| compound | space group | system | experiment | functional | remark | result |
|---|---|---|---|---|---|---|
| Y2Si2O7 (amorphous) | - | one triplet O2 molecule, most stable site in a single supercell, center 2.44 Å from the nearest unperturbed host atom, shortest guest–host distance d(O–Y) = 2.51 Å | - | rev-vdW-DF2 on r²SCAN+rVV10 geometries | not checked against measurements; a learned potential made the glass; the search can miss sites where the gas takes an electron or reacts | ΔE_sol (free gas → dissolved state, negative if exothermic) 0.34 eV |
| In–N bond cleavage in InCl2(H2O)-NHIn(OH)2(H2O) (a cluster model of InN) by H3PO4 in aqueous solution | - | 3 additional explicit H₂O, etchant at 1 mol L⁻¹, path starting with binding of the new group at the metal center | - | ωB97M-V/C-PCM//B3LYP-D4 | this method missed its lab check; includes the metal's uptake of water; the metal may hold too few waters; forms with a further bridge, which can be much lower, were left out | relative free energy of the product complex (PC) at 25 °C, with the sum of the isolated reactants set to zero -109.0 kJ mol⁻¹ |
| a regular Si-Si bond with added 2 Cl near the interface of SiO2 on Si(001) (model 2) | - | 1.9 Å into the Si from interface 1 | - | HISS | one site in one model; one charge is only metastable; the defect moves or rebonds away from this site; its depth differs with its charge; the same calculation in HSE06 missed its lab check | (0/-1) charge transition level above the Si VBM 1.94 eV; (0/-2) charge transition level above the Si VBM 1.91 eV; (-1/-2) charge transition level above the Si VBM 1.88 eV |
| Ge–Si bond cleavage in GeH2F-SiH3 (a cluster model of SiGe) by OH⁻ in aqueous solution | - | 3 additional explicit water molecules, 1 M etchant, associative mechanism | - | r²SCAN-D4/SMD//B3LYP-D4 | this method missed its lab check; no saddle was found, so a constrained structure stands in for it | G_rel(TS2) at 25 °C (Ge–Si bond rupture, isolated reactants = 0) 85.1 kJ mol⁻¹; ΔG(isolated reactants → TS3) at 25 °C with the Ge-O bond forming in TS3 79.7 kJ mol⁻¹ |
| I-loss step SiH2I* → SiH2* + I* on the ScSi(010) slab (Sc/Si-terminated, bulk cell edges c < a < b) | - | - | - | harmonic transition-state theory on rev-vdW-DF2 | this method missed its lab check on barriers; a bond is so stretched that an adsorbate may be little more than its pieces | 200 °C forward rate constant, log10(k/s⁻¹) 11.5; 300 °C forward rate constant, log10(k/s⁻¹) 11.8; 400 °C forward rate constant, log10(k/s⁻¹) 12.0 |
| α-cristobalite SiO2(101) at a hydroxyl coverage of 4.9 nm⁻² (one OH per silanol Si) | - | reaction O-SiI3* + NH3 → O-SiI2(NH2)* + HI (co-reactant's ligand exchange; following O-H* + SiI4 → O-SiI3* + HI; the grafted Si is bonded to one O of the surface), periodic cell with a 1.63 nm² cross section | - | transition-state theory on HSE06-D3(BJ)//r²SCAN+rVV10 | r2SCAN+rVV10 missed its lab check on barriers | log10 of the pseudo-first-order rate constant (s⁻¹) for reaction of a free site with the gas at 1 Torr and 100 °C 2.7; log10 of the pseudo-first-order rate constant (s⁻¹) for reaction of a free site with the gas at 1 Torr and 200 °C 2.8; log10 of the pseudo-first-order rate constant (s⁻¹) for reaction of a free site with the gas at 1 Torr and 300 °C 2.8; log10 of the pseudo-first-order rate constant (s⁻¹) for reaction of a free site with the gas at 1 Torr and 400 °C 2.9; log10(k/s⁻¹) from the adsorbed state at 100 °C 5.6; log10(k/s⁻¹) from the adsorbed state at 200 °C 7.5 |
| w-AlN | - | (Ge_Al + B_Al) complex, charge -1, Cs symmetry, local vibrational mode: the only one, mainly a stretch of N-B | - | r2SCAN | - | harmonic vibrational frequency 1332 cm-1; mode wavenumber in the harmonic approximation (defect B as B-10 rather than B-11) 1369 cm-1; harmonic vibrational frequency with one ¹⁴N atom 1.38 Å from the defect's B replaced by ¹⁵N 1313 cm-1 |
| zinc-blende CdTe | F-43m | Na_Cd | CdTe (F-43m): defect level above the valence band = 58.7 meV, or 0.0587 eV (for Na, acceptor, Cd site, photoluminescence), defect level above the valence band = 0.058 eV (for Na, acceptor) | r²SCAN+rVV10 with HSE06 band edges + a polaron self-interaction correction | spin-orbit coupling matters here, and is left out; may be too deep; this method missed its lab check | acceptor ionization energy (0/-1) 0.16 eV; E_CBM - E(0/-1) 1.41 eV |
| β-Ga2O3 | - | (Cl_O + Be_Ga) complex, charge +2, at a 4-fold site of Ga and a 3-fold site of O, C1 symmetry, atom: the defect's Be, with 3 O and 1 Cl as neighbours | - | r2SCAN | the ground state's spin is unsure | on-site IFC along the stiffest principal axis (rest of the lattice fixed) 20.1 eV/Å²; on-site force constant along the intermediate principal axis (all other atoms fixed) 17.3 eV/Å²; on-site force constant along the softest direction (all other atoms fixed) 6.74 eV/Å² |
| reaction Ir(EtCp)(chd)* → Ir(cyclo[CH2CHCHCHCHCH])(EtCp)* + H* on Ir(111) precovered with 5.6 CO per nm² | - | 1.61 nm² cell, chd: 1,3-cyclohexadiene | - | harmonic transition-state theory on optB88-vdW//rev-vdW-DF2 | the same calculation in rev-vdW-DF2 missed its lab check on clean surfaces' barriers; may be too fast, as any rise to the separated fragments isn't counted | 200 °C forward rate constant, log10(k/s⁻¹) 6.4; 300 °C forward rate constant, log10(k/s⁻¹) 7.5; 400 °C forward rate constant, log10(k/s⁻¹) 8.2 |
| non-crystalline Ga-Zn oxide of metal composition Ga:Zn = 1:5 | - | O atom (bonded to 1 Ga and 2 Zn at 1.83 to 2.02 Å), defect-free quenched configuration #6 | - | HSE06 on r²SCAN geometries | such values missed their lab check; a learned potential made the glass; the sign means little, as η is near 1 | electric quadrupole coupling constant C_Q of the O-17 nucleus -3.93 MHz |
| bare TiN(100) surface | - | F atom (bonded to Ti of the surface; one of 3 alike) of reacted SF4 (split into FS (on Ti) and 3 × F (on Ti)), at a coverage of 0.86/nm² | - | PBEsol ΔSCF on r²SCAN+rVV10 geometries | its lab check passed, but had no case like this; other products may be lower | F 1s binding energy (referenced to the Fermi level, calibrated to one measured line) 683.85 eV |